gas-phase dissociative electron attachment e⁻ + V(NtBu)H3 → VH3 + NtBu⁻ / CCSD(T)//ωB97X-D3(BJ) (remark: not checked against measurements; some of this molecule's thresholds have a large triples correction) / thermochemical onset at 0 K: 4.65 eV
amorphous In-Ga-Zn-O (In:Ga:Zn = 2:1:3), O atom (bonded to 2 In and 2 Zn at 2.01 to 2.13 Å), pristine structure from quench run 7 / HSE06 on r2SCAN geometries (remark: such values missed their lab check; a learned potential made the glass; the sign means little, as η is near 1) / oxygen-17 quadrupolar coupling C_Q: -1.05 MHz
the gas-phase protolysis Pt(CH2CHCH2)2 + CH3CH2OH → Pt(CH2CHCH2)(CH3CH2O) + CH3CHCH2 / ωB97M-V//ωB97X-D3(BJ) / Eckart transmission coefficient for the highest-energy transition state at 100 °C: 1 / Eckart transmission coefficient for the highest-energy transition state at 200 °C: 1 / Eckart transmission coefficient for the highest-energy transition state at 300 °C: 1 / Eckart transmission coefficient for the highest-energy transition state at 400 °C: 1
ZrN (Fm-3m, #225), uniaxial strain ⊥ (110), zero transverse strain / DFT-r2SCAN (remark: past the first instability in r2SCAN) / tensile stress (true) at 36% extension: 46.8 GPa
IrAl (Pm-3m, #221), vacancy-mediated migration of Rh, substitutional on the Al site, paired with V_Al / DFT-r2SCAN / Bader charge on Rh at the saddle point: -1.96 e / local magnetic moment on Rh in the transition state: 0 Bohr magnetons / saddle-point relaxation volume: 2.9 Å3 / closest Rh-Al contact in the saddle-point configuration: 2.29 angstrom / closest Rh-Ir contact in the saddle-point configuration: 2.60 angstrom
a 6-atom Sn cluster on a free monolayer of MoS2, with one top S in 16 missing, lowest form found, unreacted with the surface / r2SCAN+rVV10 (remark: this method missed its lab check) / average binding energy per atom of the supported cluster, free-atom reference (positive = bound): 3.03 eV
amorphous In-Ga-Zn-O (In:Ga:Zn = 1:4:1), O atom (bonded to 2 Ga and 1 Zn at 1.83 to 1.96 Å), pristine structure from quench run 4 / DFT-r2SCAN (remark: such values missed their lab check; a learned potential made the glass) / oxygen-17 quadrupolar coupling C_Q: 4.23 MHz / EFG asymmetry parameter η: 0.86
reaction HCOOH* → COOH* + H* on Ru(0001) precovered with 1.3 COD per nm², 1.59 nm² cell, cod: 1,5-cyclooctadiene / r2SCAN+rVV10//rev-vdW-DF2 (remark: the same calculation in rev-vdW-DF2 missed its lab check on clean surfaces' barriers; any barrier to entering the layer is left out) / saddle-point energy with respect to the gaseous reactant: -0.79 eV
reaction SiH3N(CH3)2* → N(CH3)2* + SiH3* on Si-terminated IrSi(011) (axes b < a < c) precovered with 5.1 F per nm², surface cell area 1.57 nm² / RPBE//rev-vdW-DF2 (remark: the surface itself rearranges; only an estimate, as no saddle converged; the clean surface's value is doubtful) / ΔE_TS relative to the clean surface (gas-phase reference for both): 1.25 eV
AlAs (F-43m, #216), copper interstitial at the As-core 90-degree Shockley partial, Burgers vector 1/6⟨112⟩, line along ⟨110⟩, glide plane (111), core structure: glide set, with the double-period reconstruction, one defect per 16.1 Å of line / DFT-r2SCAN (remark: not checked against measurements) / charge transition level ε(+1/-1) in the bulk, relative to the VBM: 1.80 eV
Se-site Sb in free-standing GaSe single layer / DFT-HSE06 / thermodynamically stable charge state with the Fermi level at mid-gap: -1 e / upper limit of the stable charge-state range: 1 e / most negative thermodynamically stable charge: -1 e
Ti2AlC (P63/mmc), interstitial In / optB86b-vdW on r2SCAN geometries (remark: not checked against measurements; it pushes an atom of Al off its site) / dissolution energy of In, referenced to bulk In: 0.87 eV
regular Si-O bond near the interface of SiO2-covered polar Al0.25Ga0.75N faces, 1.4 Å into the amorphous SiO2 from interface 2, the N face, (000-1), of Al0.25Ga0.75N against SiO2, total charge 0, reaction: Si-O + H2 → Si-H + H-O / r2SCAN+rVV10 + transition-state theory with a kT/h prefactor (remark: one path at one site in one model; the bonds that change differ from those named; the products have a lower arrangement; not checked against measurements) / common logarithm of the zero-point-corrected back-reaction rate in s⁻¹ at 125 °C: 0.1 / common logarithm of the zero-point-corrected back-reaction rate in s⁻¹ at 400 °C: 5.6
amorphous In-Ga-Zn oxide (In:Ga:Zn = 2:3:1), Ga atom (bonded to 5 O at 1.88 to 1.99 Å), defect-free, quenched sample 5 / DFT-r2SCAN (remark: such values missed their lab check; a learned potential made the glass) / quadrupole interaction constant C_Q of the ⁷¹Ga nucleus: 19.4 MHz / EFG asymmetry parameter η: 0.60
diffusion of the Si self-interstitial along the coincidence interface of B20 CoSi(001) with Ti-terminated TiN(111), matched at 6:15 surface cells, rotated by 0°, TiN strained by 1.5% and -2.4% / DFT-r2SCAN (remark: this method missed its lab check; an idealized interface; the host has moments that may be an artifact; not relaxed in its magnetic state; the defect's lowest form includes an antisite, and might come apart; r2SCAN probably overstates its magnetism; the interface was relaxed in a higher electronic state) / migration barrier along the easiest direction, referenced to bulk: 1.15 eV
(101)-oriented alpha-cristobalite SiO2 with 4.9 Q3 Si-OH surface sites per nm², band of the O-H stretch of OH bonded to Hf and Si (one mode per cell) at the reacting site before the step Hf-O-H* + AlMe3 → Hf-O-AlMe2* + CH4 (earlier: HfCl4 binds at O-H and loses Cl as HCl, then H2O replaces the grafted group's Cl with OH, releasing HCl (three times)), cell area 1.6 nm² / r2SCAN+rVV10 (remark: not checked against measurements) / per-cell infrared absorption intensity for light polarized normal to the surface: 15 km/mol
Ga2O3 with an amorphous structure, Ga atom (bonded to 4 O; 3.12 Å from the defect) at an O vacancy (charge 0; the missing O was bonded to 3 Ga; nearest metals Ga at 1.4 Å, Ga at 1.6 Å, Ga at 2.3 Å, Ga at 3.1 Å and Ga at 3.6 Å) / DFT-r2SCAN (remark: such values missed their lab check; a learned potential made the glass) / quadrupole interaction constant C_Q of the ⁷¹Ga nucleus: -14.2 MHz / EFG asymmetry parameter η: 0.82
fluorinated bixbyite Y2O3(111), with 3.1 bridging F per nm², O atom (in CHO2; bonded to C, and to Y of the surface) of reacted HCOOH (split into CHO2 (on Y) and H (on O)), coverage 0.52 per nm² / HSE06 ΔSCF on r2SCAN+rVV10 geometries (remark: not checked against measurements; other products may be lower) / O 1s binding energy shift relative to O bonded to C in gas-phase HCOOH: -1.85 eV
BN (F-43m), Be on B's site next to interstitial H, charge 0, atom: Be with 1 H at 1.40 Å and 3 N at 1.56 to 1.63 Å, part of the defect / PBEsol ΔSCF on r2SCAN geometries (remark: such values missed their lab check, which had only other elements) / Be 1s core-level binding energy shift relative to substitutional Be on the B site in charge state -1: 2.00 eV
InN (space group P63mc) with 1.39% S occupancy of the N sites (4.5×10²⁰ S atoms per cm³), periodically doped with neutral impurities, r2SCAN cell parameters from before doping, excluding SOC / LAK on r2SCAN geometries (remark: not checked against measurements) / root-mean-square matrix element for electron scattering by dopants, multiplied by the cell volume, at wavevector transfer 0.37 Å⁻¹ and 0.90 eV from the band edge: 29 eV Å³
Zr interstitial in a-Si3N4, total charge +3, E_F halfway between the band edges, sample mean over cells with the metal at each cell's lowest-energy site / PBEsol on r2SCAN geometries (remark: not checked against measurements; a learned potential made the glass; the guest binds to a flaw of the glass in some cells) / dissolution energy relative to bulk Zr: 1.43 eV / formation energy with μ_Zr set to the energy of an isolated Zr atom: -5.36 eV
gaseous Y(OH)(OiPr)2⁻, doublet, anion of: hydroxodiisopropoxoyttrium / ωB97X-D3(BJ) / zero-point energy E_ZP: 5.611 eV
graphene-supported W_4 cluster, lowest-energy 3D or upright configuration / r2SCAN+rVV10 / minimum W–W distance within the cluster: 2.37 angstrom / nearest-neighbour distance to surface C: 2.30 angstrom / net Bader charge of the cluster: 1.47 e / net Hirshfeld spin moment of the cluster: 1.8 Bohr magnetons / adhesion energy from a single-point free-cluster reference at the supported geometry (positive if bound): 3.28 eV
amorphous HfO2 with 6.7 F atoms/nm², C atom (bonded to 3 H and Si; one of 3 alike) of intact adsorbed SiMe3Cl, surface concentration Γ = 0.84 nm⁻² / r2SCAN on r2SCAN+rVV10 geometries (remark: one small patch, and a learned potential made the glass; the surface is metastable, as it has a lower form) / net Bader charge of the carbon atom in the ground state: -0.70 e / final-state Bader charge of C, including the core-hole charge: -1.40 e / gain in QTAIM electron population of the adsorbate due to the core hole (exaggerates the charge transfer): 0.06 / max–min spread in initial-state C 1s chemical shifts among like atoms: 0.46 eV
α-NbO2 (I41/a, #88), Cl_i / DFT-r2SCAN (remark: this charge state isn't settled) / shortest Cl–Nb bond length, q = +3: 2.38 angstrom / shortest Cl–Nb bond length, q = +1: 2.39 angstrom / shortest Cl–O bond length, q = -1: 2.38 angstrom
amorphous Ga-Zn oxide (Ga:Zn = 1:2), O atom (bonded to 4 Zn; 2.97 Å from the defect) at an O vacancy (charge 0; the missing O was bonded to 1 Ga and 2 Zn; nearest metals Zn at 1.6 Å, Zn at 1.6 Å, Ga at 1.6 Å, Zn at 3.3 Å and Zn at 3.4 Å) / DFT-r2SCAN (remark: not checked against measurements; a learned potential made the glass; with the core hole its sign may differ) / initial-state O 1s core-level shift (CLS) from the mean O binding energy in the defect-free film: -0.01 eV / defect-induced initial-state shift in the O 1s binding energy of the same atom: -0.25 eV
Ge–H bond oxidation by peracetic acid (PAA) in water for the Ge(GeH3)(SiH3)2-H cluster model of SiGe, 3 extra explicit waters, c(etchant) = 1 mol/L, oxidation in one step / ωB97M-V/C-PCM//B3LYP-D4 (remark: this method missed its lab check; B3LYP-D4 and ωB97M-V disagree, so the saddle may be misplaced; probably too high, as this functional overestimates saddles with a long O-O bond; ωB97M-V's barriers for Ge and SiGe are far above those from measured etch rates) / largest free energy barrier at 25 °C measured from the reactants or any preceding minimum: 136.4 kJ mol⁻¹ / log10 of the Eyring rate constant per bond (s⁻¹) at 25 °C and 1 M etchant: -11.1
H interstitial in amorphous In-Sn-Zn-O (In:Sn:Zn = 4:1:1), number of atoms: 150, sample index: 5 / DFT-r2SCAN (remark: a learned potential made the glass; not checked against measurements; the RPA puts such levels lower in energy; the trap may ionise in a larger cell) / (+1/-1) charge transition level below the conduction band minimum, between the most stable site of each charge state: -1.03 eV
WCl4I + HI → WCl3I2 + HCl (gas-phase protonolysis) / CCSD(T)//ωB97X-D3(BJ) (remark: the same calculation in ωB97M-V missed its lab check on transition metals' reaction enthalpies; strong spin-orbit coupling is left out) / heat of reaction ΔH at 298 K: -5.9 kJ mol⁻¹
aqueous cleavage of the Ge-O bond of GeH(GeH3)2-OH (a cluster model of germanium) by acid hydrolysis with H3O⁺, 1 M etchant, 3 more waters treated explicitly, associative channel / ωB97M-V/SMD//B3LYP-D4 (remark: this method missed its lab check; the change with temperature is unreliable; rough, as its top isn't a saddle) / largest free energy barrier at 80 °C measured from the reactants or any preceding minimum: 35.1 kJ mol⁻¹ / log10 of the Eyring rate constant per bond (s⁻¹) at 80 °C and 1 M etchant: 7.7 / largest free energy barrier at 160 °C measured from the reactants or any preceding minimum: 49.2 kJ mol⁻¹ / log10 of the Eyring rate constant per bond (s⁻¹) at 160 °C and 1 M etchant: 7.0
transition state of the gas-phase ligand exchange Ti(N(CH3)2)3Cp + Zn(C2H5)2 → Ti(N(CH3)2)2(C2H5)Cp + Zn(N(CH3)2)(C2H5), reaction path with 2S+1 = 1 / ωB97X-D3(BJ) / interatomic distance R(Zn-N) of the incipient bond: 1.87 angstrom / Mayer bond index for the forming Zn-N bond: 0.77
wurtzite AlN (P63mc), Ca on Al's site next to Hf on Al's site, charge -1, spin 1/2, about C1 symmetry, nucleus: Ca with 4 N at 2.19 to 2.24 Å, part of the defect, 3.11 Å from the atom with the most spin / DD-PBE0 on HSE06 geometries (remark: the isotropic part lacks core polarization) / isotropic ⁴³Ca hyperfine coupling a: -0.59 MHz / anisotropic ⁴³Ca hyperfine constant b (A∥ = a + 2b): -0.94 MHz